Computed values

clean Si(001)-2×1, strained by +3.0% in its plane, reaction Si2H6(g) → Si2H5* + H* (dissociative adsorption) at the two atoms of one dimer (bare Si and bare Si), 2.51 nm² cell
functional: rev-vdW-DF2//r2SCAN+rVV10
remark: r2SCAN+rVV10 missed its lab check on barriers
activation barrier from the adsorbed state: 0.21 eV
ETS − E(separated reactants): -0.40 eV
barrier for the reverse reaction: 1.96 eV
Ea,overall (largest energy increase from any state to a later one): 0.21 eV

amorphous SiO2 surface with an OH density of 4.1 nm⁻², reaction O-H* + SiMe2(C2H4CF3)(NMe2) → O-SiMe2(C2H4CF3)* + HNMe2 (SiMe2(C2H4CF3)(NMe2) = (dimethylamino)dimethyl(3,3,3-trifluoropropyl)silane), in-plane cell area 1.45 nm²
functional: HSE06-D3(BJ)//r2SCAN+rVV10
remark: r2SCAN+rVV10 missed its lab check on barriers; one patch of a glass that a learned potential made; the saddle may be that of another motion; the slab has a lower form
Ea from the adsorbed state: 0.69 eV
energy of the transition state with respect to the separated reactants: -0.54 eV